Computed values

CuInSnO<sub>4</sub> [Pmc2<sub>1</sub>, No. 26], at a pressure of 5 GPa / DFT-r2SCAN / longest distance from Cu to its first shell of neighbours: 2.249 Å / change in volume: -3.546 %